DFT results

Zr substituting for Ni at the Σ5 (210)[001] symmetric tilt grain boundary in CsCl-type NiAl, one solute atom per 0.73 nm² by GGA-PBEsol (remark: not checked against measurements; a lower, rearranged form isn't counted) => minimum segregation energy over all sites, relative to a substitutional site in bulk NiAl (negative if bound) -1.49 eV